First-principles data

* the reaction cyclo[C(CHCH3)CHCHCHCHCH]* → cyclo[C(CHCH2)CHCHCHCHCH]* + H* on Ru(10-11): rev-vdW-DF2 (remark: not checked against measurements) reaction energy (each species adsorbed separately) -0.55 eV